Calculated properties

optB88-vdW predicts that β-cristobalite SiO2 (I-42d, No. 122) (+2.4% biaxial strain parallel to (100), zero out-of-plane strain) has a CBM effective mass of 0.58 m₀. In experiments on SiO2 (amorphous), the electron mass is 0.5 m_e (film, tunnelling effective mass, thermally grown thin oxide, Fowler-Nordheim tunnelling).